* cubic LaPtAs (F-43m): HSE06 with spin-orbit coupling band gap by HSE06 with spin-orbit coupling 0.23 eV, inversion energy by HSE06 (negative if inverted) -1.17 eV, topological band gap by HSE06 0.23 eV